Calculated properties

clean Ru(0001), TiCl4 adsorbed on a full inhibitor layer of butanethiol (bound by BuSH → C4H9S* + ½ H2; 5.7 per nm²), less one molecule per cell,, 1.57 nm² cell by rev-vdW-DF2//r2SCAN+rVV10 (remark: not checked against measurements; it binds more strongly between the inhibitors; the adsorbed precursor is ionized, so this holds only at about one per cell) -> molecular adsorption energy (negative if bound) -0.84 eV
amorphous SiO2 with 4.1 OH/nm², MoCl5 adsorbed on a full inhibitor layer of trimethoxy(phenyl)silane (bound by SiPh(OMe)3 + H* → SiC8H11O2* + CH4O; 2.1 per nm²), less one molecule per cell,, 1.45 nm² cell by optB88-vdW//r2SCAN+rVV10 (remark: not checked against measurements; one patch of a glass that a learned potential made; the reference layer relaxed to a lower form; the slab has a lower form) -> molecular adsorption energy (negative if bound) -1.34 eV
amorphous Al2O3 surface with 7.2 F atoms per nm², (dimethylamino)trimethylsilane adsorbed, 1.11 nm² cell by rev-vdW-DF2//r2SCAN+rVV10 (remark: not checked against measurements; one patch of a glass that a learned potential made; the slab has a lower form) -> molecular adsorption energy (negative if bound) -1.76 eV
amorphous Si3N4 with 4.3×10¹⁴ cm⁻² NH2 and 4.3×10¹⁴ cm⁻² NH, MoOF4 adsorbed on a full inhibitor layer of acetic acid (bound by AcOH + NH2* → C2H3O2* + NH3; 4.3 per nm²), less one molecule per cell,, 1.16 nm² cell by rev-vdW-DF2//r2SCAN+rVV10 (remark: not checked against measurements; one patch of a glass that a learned potential made; the slab has a lower form) -> molecular adsorption energy (negative if bound) -1.05 eV
clean Cu(111), H2O adsorbed on a full inhibitor layer of 2,2,6,6-tetramethyl-3,5-heptanedione (enol) (bound by Hthd → C11H19O2* + ½ H2; 1.3 per nm²), 1.48 nm² cell by optB88-vdW//r2SCAN+rVV10 (remark: r2SCAN+rVV10 missed its lab check on layers' densities and losses; includes a rearrangement of the surface) -> molecular adsorption energy (negative if bound) -0.79 eV
amorphous HfO2 with 6.7 OH/nm², dichlorobis(cyclopentadienyl)hafnium adsorbed, 1.19 nm² cell by rev-vdW-DF2//r2SCAN+rVV10 (remark: not checked against measurements; one patch of a glass that a learned potential made) -> molecular adsorption energy (negative if bound) -1.17 eV
clean W(110), triethylaluminium adsorbed on a full inhibitor layer of (dimethylamino)trimethylsilane (bound by SiMe3(NMe2) → SiC5H14N* + ½ H2; 2.0 per nm²), less one molecule per cell,, 1.48 nm² cell by optB88-vdW//r2SCAN+rVV10 (remark: not checked against measurements) -> molecular adsorption energy (negative if bound) -2.29 eV
Cu2O(100) with 5.6×10¹⁴ cm⁻² bridging OH (copper native oxide model), MoCl5 adsorbed on a full inhibitor layer of ethanol (bound by EtOH + OH* → C2H5O* + H2O; 5.6 per nm²), less one molecule per cell,, 1.43 nm² cell by r2SCAN+rVV10 (remark: not checked against measurements) -> molecular adsorption energy (negative if bound) -1.93 eV
clean Mo(110), bis(diethylamino)silane adsorbed on a full inhibitor layer of (dimethylamino)trimethylsilane (bound by SiMe3(NMe2) → SiC5H14N* + ½ H2; 2.0 per nm²), 1.54 nm² cell by rev-vdW-DF2//r2SCAN+rVV10 (remark: not checked against measurements) -> molecular adsorption energy (negative if bound) -0.52 eV
TiN (100), bare, dicarbonyl(methylcyclopentadienyl)(nitrosyl)molybdenum adsorbed on a full inhibitor layer of bis(dimethylamino)dimethylsilane (bound by SiMe2(NMe2)2 → SiC4H12N* + C2H6N*; 1.1 per nm²), 1.78 nm² cell by rev-vdW-DF2//r2SCAN+rVV10 (remark: not checked against measurements; it binds more strongly between the inhibitors) -> molecular adsorption energy (negative if bound) -0.97 eV
hydroxylated m-ZrO2(-111), bridging OH coverage 4.5 nm⁻², bis(cyclopentadienyl)ruthenium adsorbed, 1.33 nm² cell by ωB97M-V//r2SCAN+rVV10 (remark: not checked against measurements) -> molecular adsorption energy (negative if bound) -0.95 eV